Calculated properties

## α-cristobalite SiO2(101) with 4.9 single silanols per nm², band of the antisymmetric deformation of CH3 bonded to N (4 modes per cell) at the reacting site after the step O-HfCl3* + Me2NNH2 → O-HfCl2(NHNMe2)* + HCl (earlier: HfCl4 binds at O-H and loses Cl as HCl), 1.6 nm² cell
rev-vdW-DF2 results
remark: such values missed their lab check in r2SCAN+rVV10; the product may have lower forms
intensity-weighted harmonic frequency ΣI_iω_i/ΣI_i: 1442 1/cm

## exchange reaction WH2Cl4(g) + SiH4(g) → WH3Cl3(g) + SiH3Cl(g)
ωB97X-D3(BJ) results
W-H bond length in the first product (bond formed by the reaction): 1.66 angstrom
Mayer bond order of the new W-H bond in the first product: 0.89
Hirshfeld charge q(W) in the first product: 0.44 e
Si-Cl distance (new bond, second product): 2.05 angstrom
Mayer bond order of the new Si-Cl bond in the second product: 1.13
q(Si) (Hirshfeld, second product): 0.34 e

## pristine Ti(0001), surface Ti atom (bonded to 2 H and 9 Ti, and to C and N of the adsorbate; 0.3 Å above the adsorbate-free surface's top heavy atom; one of 2 alike) beside reacted SiMe3(NHSiMe3) (split into C6H12NSi2 (on Ti) and 7 × H (on Ti)), surface coverage 0.84 nm⁻²
RPBE ΔSCF on r2SCAN+rVV10 geometries results
remark: its lab check passed, but had no case like this; other products may be lower
Ti 2p3/2 binding energy (referenced to the Fermi level, calibrated to one measured line): 454.11 eV
XPS chemical shift of Ti 2p3/2 from the substrate component: 0.37 eV

## a-InGaZnO (In:Ga:Zn = 2:1:3), Zn atom (bonded to 5 O at 2.00 to 2.17 Å), defect-free, melt-quenched sample 5
LAK on r2SCAN geometries results
remark: such values missed their lab check; a learned potential made the glass
⁶⁷Zn C_Q: 18.0 MHz